[r2SCAN] AuBa2In5 (Cmcm): formation energy per atom = -0.58 eV per atom
[r2SCAN] F8RbReTl2 (P2/m): formation energy per atom = -2.33 eV per atom
[r²SCAN+rVV10] KLi2CeSb2 (P-3m1): formation energy per atom = -0.93 eV per atom
[r²SCAN+rVV10] PTa2Te2 (R-3m): formation energy per atom = -0.59 eV per atom
[r2SCAN] CoFeSnTa (F-43m): formation energy per atom = -0.07 eV per atom
[r2SCAN] Mo2Ta6Ti (C2/m): formation energy per atom = -0.08 eV per atom
[r²SCAN+U] F2LiNiO (P2_1/c): formation energy per atom = -2.09 eV per atom
[r2SCAN] AlB2Mn5Zr2 (P4/mbm): formation energy per atom = -0.35 eV per atom